Computed values

Q: What does DFT (r2SCAN) give for Ca2Au5Al2 in P4/mmm (+1% biaxial strain in the (100) plane) (remark: doubtful)?
A: The electronic density of states near the Fermi level (within about 0.2 eV) is 0.413 states/eV per atom.

Task: estimate the GLLB-SC result for MgZn₅S₃Te₃ in #156 (+1.5% uniaxial strain along [11-20]).
Answer: me* 0.18 m₀

Task: estimate the DFT-PBEsol result for Li₃NiH₆ in #12 (remark: doubtful: it relaxed to a cell whose proportions differ from the given one's by over 8%).
Answer: V/N 7.8 Å³/atom

Q: What does DFT (LDA) give for Ru2Mo2Si3Ge in P4mm (on the lattice of Co2Mo2Si3Ge) (remark: doubtful)?
A: The electronic density of states near the Fermi level (within about 0.2 eV) is 0.568 states/eV per atom.

Q: What does DFT (r2SCAN) give for Pd₇AgCuSn₃ in #44?
A: The E_f is -0.38 eV per atom.

Q: What does DFT (r2SCAN) give for Ni₅CuSb₂ in #166 (R-3m order with 100% unlike pairs)?
A: The electronic density of states near the Fermi level (within about 0.4 eV) is 0.571 states/eV per atom.

Q: What does hybrid DFT (HSE06) give for Cr₂ZrTiN₄ in #12 (spins parallel)?
A: The net spin moment is 0.50 μB per atom.

Q: What does hybrid DFT (HSE06) give for Sc₃Ir₂Ag₃ in #189?
A: The E_f is -0.61 eV per atom.

Q: What does DFT-PBEsol give for Sc6AlGaO in I-4m2?
A: The electronic density of states near the Fermi level (within about 0.4 eV) is 0.957 states/eV per atom.

Task: estimate the rVV10 result for C₁₆H₂₄Br₄CuN₂ in #5.
Answer: shear modulus (VRH average) 4.78 GPa, VRH Young's modulus 12.63 GPa, maximum spin magnetic moment on a single atom 0.428 μ_B and isotropic Poisson ratio (VRH) 0.322

Task: estimate the hybrid DFT (HSE06) result for Al₂Te₃ in #109 (remark: doubtful: it includes the strain energy of another functional's geometry).
Answer: E_f -0.57 eV per atom
Measurements on Al2Te3 (phase not stated) find a formation enthalpy of -78 kcal/mol, or -0.676 eV/atom (298 K, combustion microbomb calorimetry).

Q: What does DFT (r2SCAN) give for Co₄Ni₃Cu in #10?
A: The electronic density of states near the Fermi level (within about 0.2 eV) is 0.785 states/eV per atom, the spin polarisation in the vicinity of the Fermi level is -64.53 % and the maximum spin magnetic moment on a single atom is 1.931 μ_B.